Q: What does DFT (PBEsol) give for Ta at the Σ3 (112) symmetric tilt boundary with a [1-10] tilt axis in fcc iridium (solute coverage 1.38 atoms/nm²) (remark: the same calculation in r2SCAN missed its lab check; the solute's site lies off the boundary plane)?
A: The segregation energy at the most favorable segregation site, referenced to the lowest-energy bulk Ir site (negative means segregation is favorable) is 0.13 eV.

Task: estimate the RPBE result for lateral Co diffusion within the coincidence-lattice interface of Ir(111) on Ti-terminated TiN(111) (16:13 surface unit cells, twist angle 13.9°, in-plane strain in TiN of 0.8% and 0.8%) (remark: the same calculation in r2SCAN missed its lab check; an idealized interface).
Answer: segregation energy, E_seg, with respect to the most stable bulk site in Ir (negative for attraction) -0.14 eV

Q: What does r2SCAN+rVV10 give for C diffusion along the coincidence interface of Ir(111) with two sheets of graphene (coincidence lattice of 13:16 surface meshes, azimuthal rotation 13.9°, graphene strained by -0.5% and -0.5%) (remark: the same calculation in r2SCAN missed its lab check; an idealized interface)?
A: The segregation energy, E_seg, with respect to the most stable bulk site in Ir (negative for attraction) is -2.25 eV.